DFT results

Mn$_6$GaPdN$_2$ in Fm$\bar{3}$m was studied in PET-OMat-S (machine-learned potential), where its atomic volume equals 12.1 Å³ per atom.